Simulation summary

1. a-InGaZnO4 at a low density of 5.24 g/cm³, O atom (neighbours In at 2.09 Å (which has 6 O), In at 2.11 Å (3 O), In at 2.12 Å (5 O); 3.29 Å from the defect) at an O vacancy holding one H (charge 0; as H on metal; the missing O was bonded to 1 In and 2 Zn; nearest metals Zn at 1.6 Å, Zn at 2.0 Å, In at 2.1 Å, Zn at 3.8 Å and In at 4.0 Å): HSE06 on r2SCAN geometries (remark: not checked against measurements; a learned potential made the glass; it may ionize in a larger cell; this form is never the stable one in HSE06) ¹⁷O isotropic hyperfine coupling constant -97.0 MHz, principal ¹⁷O hyperfine coupling constant of smallest magnitude -86.0 MHz, principal ¹⁷O hyperfine coupling constant of intermediate magnitude -87.0 MHz, principal value of A(¹⁷O) with the largest magnitude -119 MHz